Computed values

compound & space group & system & theory & density [g/cc] & cohesive energy per atom [eV per atom] \\
\hline
InIrS3 & C2/m & no spin & r2SCAN+rVV10 & 6.75 & 4.45 \\